First-principles data

formula	space group	case	functional	remark	result
the gas-phase reaction SbH2Ph → SbH + C6H6	-	-	PBE0-D3(BJ)	not checked against measurements	reaction enthalpy at 298 K 67.3 kJ mol⁻¹; reaction entropy ΔSr (298 K, 1 bar) 107 J/(mol K)
[Hf(C₃H₆NO₂)(OH)₃(H₂O)] species in an aqueous medium	-	octahedral, singlet, ligand bound by 1 amine N and 1 carboxyl O; ligand, in any protonation state: β-alaninate	ωB97M-V/SMD//B3LYP-D4 with 12 explicit outer waters	-	net IAO charge on the outer-sphere waters -0.09 e
theta-CuGa2	P4/mmm	-	RPBE + Boltzmann transport with electron-phonon scattering	the same calculation in r2SCAN missed its lab check	phonon-limited electrical resistivity along a at 295 K 8.49 micro-ohm cm; electrical resistivity due to phonon scattering at 295 K, current along c 10.1 micro-ohm cm; phonon-limited ρ (295 K, from direction-averaged σ) 8.97 micro-ohm cm; electron mean free path λ at 295 K, from the ρλ product and the phonon-limited resistivity 10.8 nm
amorphous phase of HfAl₂O₅	-	reaction Hf-O + H2O → Hf-OH + H-O of one molecule with one Hf-O bond, at one 2.23 Å bond picked as typical, with the attacked Hf bonded to 5 O, and the leaving O to 1 Al and 2 Hf at angles of 100° and 140° to the bond	PBE0-D3(BJ) on r2SCAN+rVV10 geometries	a learned potential made the glass; the molecule falls apart with no barrier	calculated Eg(Γ) of the product cell 6.38 eV
gas-phase dissociative ionization e⁻ + Mo(tBu)Cl5 → MoCl5 + tBu⁺ + 2 e⁻	-	-	PBE0-D3(BJ)//ωB97X-D3(BJ)	not checked against measurements; the neutral has a lower form	minimum energy thermochemically required for the reaction at 0 K 6.83 eV
second transition state in the aqueous cleavage of the Sn-O bond of Sn(OH)3-OIn(OH)2(H2O) (a cluster model of an oxide of In, Ga, Zn or Sn, such as IGZO or ITO) by HF with H3O⁺	-	3 further explicit waters, etchant at 1 mol/L, its parts already together, a path on which the metal first binds the new group; at this point: Sn-O breaks	ωB97M-V/SMD//B3LYP-D4	-	Wiberg bond order between the central Sn and the leaving O 0.05; IAO atomic charge at the Sn centre 1.99 e; IAO partial charge of the leaving oxygen atom -0.93 e
titanium disilicide	Fddd, orthorhombic	Sn diffusion via vacancies, on Si's site, paired with a vacancy of Si, axes a < b < c, rich limits set by the pure elements or spontaneous vacancies, ignoring other compounds	RPBE on r2SCAN geometries	the same calculation in r2SCAN missed its lab check; diffusion in real samples may be far faster	activation energy of diffusion with equilibrium vacancies, Ti-rich 2.03 eV; activation energy of diffusion with equilibrium vacancies, Si-rich 2.80 eV
bare (111) face of copper	-	reaction RuO4 → RuO4* (between the inhibitors) at a full inhibitor layer of benzenethiol (bound by PhSH → C6H5S* + ½ H2; 5.4 per nm²), less one molecule per cell,, 1.48 nm² cell	r2SCAN+rVV10	not checked against measurements; the adsorbed precursor is ionized, so this holds only at about one per cell; the inhibitors move aside, over an unknown barrier; the top may be a constrained point on the way into the layer	transition-state energy relative to the adsorbed state 0.63 eV
unpassivated silicon (100) in the p(2×2) tilted-dimer structure	-	Cl atom (in AlCl2; bonded to Al; one of 2 alike) of reacted AlMeCl2 (split into AlCl2 (on Si) and CH3 (on Si)), coverage 0.85 per nm²	r2SCAN on r2SCAN+rVV10 geometries	other products may be lower	atoms-in-molecules (AIM) charge on Cl in the ground state -0.80 e; Bader charge on core-ionised Cl, counting the hole's positive charge -0.01 e; gain in QTAIM electron population of the adsorbate due to the core hole (exaggerates the charge transfer) 0.36; range of initial-state Cl 2p3/2 core-level shifts among like atoms (max − min) 0.16 eV
indium(III) phosphide	F4̄3m, cubic	in shear on (111) along [1-10], other stresses relaxed	DFT-r2SCAN	-	length of the most stretched In–P bond at 17.5% shear strain 2.581 Å; length of the most stretched In–P bond at 21% shear strain 2.591 Å; length of the most stretched In–P bond at 24.5% shear strain 2.602 Å; length of the most stretched In–P bond at 28% shear strain 2.613 Å; length of the most stretched In–P bond at 31.5% shear strain 2.626 Å; length of the most stretched In–P bond at 35% shear strain 2.639 Å
single Ti-for-Si substitution in the terminating Si plane of CoSi₂(111)	-	Ti relaxes off the site	rev-vdW-DF2	-	Ti height above the topmost atoms of the clean surface -2.04 Å; Ti displacement from the ideal lattice site 2.04 Å; nearest-neighbor Ti–Si distance 2.45 Å; nearest-neighbor Ti–Co distance 2.56 Å; AIM atomic charge q_Ti 1.12 e; maximum displacement of the host atoms 0.26 Å
dehydrated amorphous SiO₂ surface exposing strained silicon atoms and bearing 1.4 free OH groups per square nanometer	-	surface O atom (bonded to Si, and to Ta of the adsorbate; 1.1 Å below the adsorbate-free surface's top heavy atom) beside reacted TaCl5 (inserted into a surface Si-O bond), coverage 0.69 per nm²	HSE06 ΔSCF on r2SCAN+rVV10 geometries	its lab check passed, but had no case like this; one small patch, and a learned potential made the glass; the surface is metastable, as it has a lower form; other products may be lower	binding energy Eb of the oxygen 1s level with respect to the vacuum level of the surface without adsorbates (calibrated to one measured line) 537.21 eV; EB(O 1s) − EB(substrate O 1s) -0.95 eV